Computed values

SiGe [Pmma]; DFT (PBE) (remark: doubtful: the gap is so narrow that the bands may be inverted); electron effective mass: 0.10 m₀